Calculated properties

According to DFT-HSE06, a pair made of a Ca atom occupying a Ga lattice site and an In atom occupying a Ga lattice site (Ca_Ga–In_Ga) in β-Ga2O3 (charge +1, spin 1, on the Ga site with 6 O at a mean 2.00 Å and the Ga site with 6 O at a mean 2.00 Å, about C1 symmetry, nucleus: Ga with 4 O at 1.80 to 1.90 Å, 3.88 Å from the atom with the most spin) has a ⁶⁹Ga nuclear quadrupole coupling eQV_zz/h of 34.3 MHz, a η_EFG of 0.34, a net unpaired spin inside the atomic Voronoi polyhedron of -0.005 electrons, a site-projected net spin of s character (PAW sphere) of -0.004 electrons, a p contribution to the site's PAW-sphere spin magnetisation of -0.009 electrons and a d-orbital spin population in the atom's PAW sphere of 0.006 electrons.
According to DD-PBE0 on HSE06 geometries, Ag on Ga's site in wurtzite GaN (space group P63mc) (charge 0, spin 1, about Cs symmetry, nucleus: Ga with 4 N at 1.93 to 1.95 Å, 1.93 Å from the atom with the most spin, mean of 2 alike) has a ⁶⁹Ga nuclear quadrupole coupling eQV_zz/h of 6.17 MHz and a net unpaired spin inside the atomic Voronoi polyhedron of -0.002 electrons.